Task: estimate the HSEsol result for a neutral Cl vacancy (site 1 of 3) in TlZnCl3 in Cc (30-atom cell).
Answer: calculated largest gap near EF 2.440 eV, calculated HOMO-LUMO gap 1.550 eV, total magnetic moment per cell 1 Bohr magnetons and largest atomic spin magnetic moment 0.232 Bohr magnetons

Task: estimate the rVV10 result for the neutral hydrogen interstitial in ordered In₀.₁₂₅Ga₀.₈₇₅Te₀.₂₅Se₀.₇₅ in No. 156 (48-atom supercell, referenced to the pure elements).
Answer: formation energy E_f 1.40 eV

Q: What does HSE12 give for the (101) surface plane of copper aluminum selenide (CuAlSe₂) in No. 84 (8.3 Å slab) (remark: doubtful: it includes the strain energy of another functional's geometry)?
A: The surface energy per unit area is 0.38 J/m2.

Task: estimate the r²SCAN result for copper at the zinc position in Sc₄Co₃Zn in No. 123 (1-in-4 replacement) (remark: doubtful).
Answer: total magnetic moment per cell 3.123 Bohr magnetons

Q: What does SevenNet-0 (machine-learned potential) give for CsRhSe₂ in No. 164?
A: The volume per atom is 27.1 Å³ per atom.

Task: estimate the r2SCAN+D4 result for a neutral vacancy on the hydrogen sublattice in HgC₄N₂H₄Br₂ in No. 12 (26-atom simulation cell).
Answer: calculated largest gap near EF 1.940 eV and calculated HOMO-LUMO gap 1.940 eV

Q: What does r²SCAN give for ordered Si₀.₅Sn₀.₅(001) in No. 95 (H-terminated 11.9 Å slab)?
A: The calculated electronic band gap is 1.20 eV.

Task: estimate the PBEsol result for K₃InF₄ in No. 160.
Answer: mean high-frequency relative permittivity 2.743 and n∞ (orientational average) 1.656